Simulation summary

With r2SCAN+U, we obtain for La2NiO4 (No. 138) a net magnetic moment of 0.00 μB per atom. Calculations on ZnGaSnAs3 (Cm) with r2SCAN+rVV10 yield a net magnetic moment of 0.00 μB per atom. With r2SCAN0, we obtain for Rb3Ba2W2O8(AsO4) (No. 4) a net magnetic moment of 0.00 μB per atom. With r2SCAN+D4, we obtain for Lu2GeI2 (No. 166) a net magnetic moment of 0.00 μB per atom. Calculations on Sc3O2S2 (No. 12) with r²SCAN yield a net magnetic moment of 0.00 μB per atom. Calculations on NaAgCu2O4 (No. 12) with HSE06 yield a net magnetic moment of 0.00 μB per atom. With r2SCAN+rVV10, we obtain for MgIn4P4Te (No. 156) a net magnetic moment of 0.00 μB per atom. With r²SCAN, we obtain for Co5Pt4 (Fm-3m) a net magnetic moment of 1.21 μB per atom.